compound	space group	case	theory	surface energy [J/m2]
InAlO3	R3m	(11-20) surface, 8.1 Å film	r2SCAN	1.5